Computed values

With LC-ωPBE-D3(BJ)/SMD//B3LYP-D4, we obtain for the aqueous oxidation of the Si-Sb bond of SiH2(OH)-SbH2 (a cluster model of antimony-doped silicon) by peracetic acid (3 further explicit waters, etchant at 1 mol/L, multistep oxidation) (remark: this method missed its lab check; B3LYP-D4 and ωB97M-V disagree, so the saddle may be misplaced) a ΔG‡ at 25 °C (maximum rise in G from the reactants or any prior minimum) of 105.4 kJ/mol and a common logarithm of the transition-state theory (TST) rate per bond per second in 1 molar etchant at 25 °C of -5.7. With r2SCAN, we obtain for an O atom (neighbours Zn at 2.01 Å (which has 4 O), Zn at 2.10 Å (4 O), In at 2.13 Å (4 O), In at 2.28 Å (6 O); 2.85 Å from the defect) at an O vacancy (charge 0; the missing O was bonded to 1 In, 1 Ga and 2 Zn; nearest metals Ga at 1.6 Å, Zn at 1.8 Å, In at 2.2 Å, Zn at 2.6 Å and Ga at 3.5 Å) in amorphous InGaZnO4 of low density (5.53 g/cm³) (remark: not checked against measurements; a learned potential made the glass; with the core hole its sign may differ) an O 1s binding energy shift in the initial-state approximation, relative to the O mean in the pristine film of 0.66 eV and an initial-state contribution to the O 1s binding energy shift, referenced to the same atom with no defect present of 0.29 eV. With rev-vdW-DF2//r2SCAN+rVV10, we obtain for the reaction Ru(tmm)(CO)3 → Ru(tmm)(CO)2* + CO* (Ru(tmm)(CO)3 = tricarbonyl(trimethylenemethane)ruthenium) at a full inhibitor layer of butylamine (bound by BuNH2 → C4H10N* + ½ H2; 2.5 per nm²) on Ru(0001) (clean surface) (1.57 nm² periodic slab model) (remark: not checked against measurements; the inhibitors move aside, over an unknown barrier) an energy of the adsorbed products relative to the separated reactants of -2.91 eV. With rev-vdW-DF2, we obtain for CF₂O(ads) on Rh(211) (remark: some starts fell apart, so it may be short-lived) a shortest adsorbate-to-substrate O–Rh bond distance of 2.15 Å, a shortest adsorbate-to-substrate C–Rh bond distance of 2.06 Å, a r(O–C) within the adsorbate of 1.36 Å and a r(C–F) within the adsorbate of 1.38 Å. Calculations on the initial uptake of RuO4 after the inhibitor N,N-dimethylaniline (100 Pa; a full layer wherever it stays) on bare TiN(100) surface versus an amorphous SiO₂ surface with 4.1 OH per nm² (10 Pa precursor partial pressure) with transition-state theory on r2SCAN+rVV10 (no better than guessing on published processes) (remark: this method missed its lab check on sticking probabilities; first steps on ideal surfaces, not a film's selectivity; one patch of a glass that a learned potential made; the limits are for a further step that takes 1 s or no time; the slab has a lower form; this approach missed its lab check on selectivity) yield a lower limit of lg(r_TiN(100)/r_SiO₂) at 150 °C of 11.3, a lower limit of lg(r_TiN(100)/r_SiO₂) at 250 °C of 10.0, a lower limit of lg(r_TiN(100)/r_SiO₂) at 350 °C of 9.1, an upper bound on log10(r_TiN(100)/r_SiO₂) at 150 °C of 23.4, an upper bound on log10(r_TiN(100)/r_SiO₂) at 250 °C of 22.0 and an upper bound on log10(r_TiN(100)/r_SiO₂) at 350 °C of 21.1. With r2SCAN with semicore states, we obtain for an O atom (bonded to 2 In and 2 Zn at 1.92 to 2.18 Å) in amorphous phase of In-Ga-Zn-O with 1:1:2 cation stoichiometry (defect-free, melt-quenched sample 5) (remark: such values missed their lab check; a learned potential made the glass) a ¹⁷O C_Q of -2.34 MHz. Calculations on the Al_Si–V_N complex in disilicon dinitride oxide (Cmc2₁, No. 36) (charge -1, spin 1/2, about C1 symmetry, nucleus: O with 2 Si at 1.62 to 1.65 Å, 1.65 Å from the atom with the most spin) with HSE06 yield a ¹⁷O A-tensor eigenvalue of smallest magnitude of -20.1 MHz, a ¹⁷O A-tensor eigenvalue of intermediate magnitude of -20.8 MHz, a ¹⁷O principal hyperfine coupling constant (largest in magnitude) of -38.2 MHz and a core spin-polarisation contribution to A_iso(¹⁷O) of 4.15 MHz. Calculations on nickel monoaluminide (Pm-3m, No. 221) (isotropic in-plane tensile strain, (111) orientation, out-of-plane lattice spacing optimized) with r2SCAN (remark: past the first instability in r2SCAN) yield an out-of-plane strain at 22% biaxial strain of -5.0 % and an out-of-plane strain at 24% biaxial strain of -5.2 %.